- monolayer GeS in the SnS structure, εxx = εyy = -1%, geometry optimized from a polar structure: DFT-LDA (remark: not checked against measurements) lattice constant along the armchair axis 3.925 Å, lattice constant along the zigzag axis 3.678 Å, thickness between its outer atomic planes 2.41 Å, polar displacement of the metals along the armchair axis 0.291 Å, in-plane 2D polarization 349 pC/m, effective charge of a metal atom over its polar displacement 5.4 e